{"formula": "TlHg2TcCl8", "sg": "P-1", "xc": "r2SCAN+rVV10", "computed minimum vertical gap between the valence and conduction bands [eV]": 0.89, "computed SOC-corrected band gap [eV]": 0.88}
{"formula": "KNaSi2O5", "sg": "P21/c", "xc": "r2SCAN meta-GGA", "computed Eg [eV]": 5.36}